First-principles data

crystal, symmetry, system, method, result
Li2Pd2PtSN8, "C2/m, monoclinic", strained +0.75% in shear between [010] and [001], PBE, mean nearest-neighbour distance 1.898 Å; shortest bond length from Pd to its first coordination sphere 2.048 Å; distance from palladium to the furthest atom in its first coordination sphere 2.091 Å
PdPtSi2, "P21/m, monoclinic", in the PdNiSi2 lattice, PBE, mean nearest-neighbour distance 2.393 Å; average of the 10 shortest interatomic distances from the Pt site 2.600 Å
Zn2SnGeO6, "R3, rhombohedral", "+1.5% biaxial strain parallel to (10-10), zero out-of-plane strain", PBEsol, mean nearest-neighbour distance 1.962 Å; shortest bond length from Sn to its first coordination sphere 2.048 Å; distance from tin to the furthest atom in its first coordination sphere 2.147 Å
Ti2CuZnSi4, "P-4m2, tetragonal", in the Hf2CuZnSi4 lattice, PBEsol, mean nearest-neighbour distance 2.588 Å; average of the 12 shortest interatomic distances from the Ti site 2.820 Å
Mn2FePtPd4, "Pmm2, orthorhombic", in the Mn2FePtNi4 lattice, PBEsol, mean nearest-neighbour distance 2.492 Å; average of the 12 shortest interatomic distances from the Pd site 2.541 Å
Li2PdO2, "Immm, orthorhombic", "+3% biaxial strain parallel to (100), zero out-of-plane strain", PBE, mean nearest-neighbour distance 2.026 Å; shortest bond length from O to its first coordination sphere 2.015 Å; distance from oxygen to the furthest atom in its first coordination sphere 2.091 Å
Ir2PtNiAl4, "Pm, monoclinic", in the Ir2PtNiSi4 lattice, PBEsol, mean nearest-neighbour distance 2.425 Å; average of the 8 shortest interatomic distances from the Al site 2.530 Å
RuNiAl2, "P4/mmm, tetragonal", "+2% biaxial strain parallel to (110), zero out-of-plane strain", PBEsol, mean nearest-neighbour distance 2.550 Å; shortest bond length from Ni to its first coordination sphere 2.554 Å; distance from nickel to the furthest atom in its first coordination sphere 3.001 Å
delafossite PtCoO2, -, "+1.5% biaxial strain parallel to (11-20), zero out-of-plane strain", PBEsol, mean nearest-neighbour distance 1.930 Å; shortest bond length from Pt to its first coordination sphere 2.016 Å; distance from platinum to the furthest atom in its first coordination sphere 2.016 Å
GaAl3O6, "R-3, rhombohedral", in the InAl3O6 lattice, PBE, mean nearest-neighbour distance 1.932 Å; average of the 6 shortest interatomic distances from the Ga site 2.062 Å
hcp Ni, P63/mmc, "-2.4% biaxial strain in the (11-20) plane, other dimensions held", PBEsol, mean nearest-neighbour distance 2.402 Å; shortest bond length from Ni to its first coordination sphere 2.402 Å; distance from nickel to the furthest atom in its first coordination sphere 2.446 Å
Li3BIn, Pm-3m, on the lattice of Sc3BIn, PBE, mean nearest-neighbour distance 2.538 Å; average of the 2 shortest interatomic distances from the Li site 2.344 Å